| formula | symmetry | system | functional | DOS near EF (about ±0.2 eV) [states/eV per atom] |
|---|---|---|---|---|
| ZrSn2Se6 | R-3 | on the lattice of TiSn2Se6 | mBEEF | 0.169 |